Simulation summary

Q: What does optB88-vdW//r2SCAN+rVV10 give for the reaction [C2H5O]* + HfCl4 → Cl* + [C2H5O]HfCl3 at a full inhibitor layer of ethanol (bound by EtOH + OH* → C2H5O* + H2O; 3.4 per nm²), less one molecule per cell, on amorphous MoO3 surface bearing 4.1 OH groups per square nanometer, a model of the native oxide on Mo metal (1.46 nm² cell) (remark: not checked against measurements; one patch of a glass that a learned potential made; other bonds change too)?
A: The overall reaction energy, separated reactants to separated products is 0.19 eV.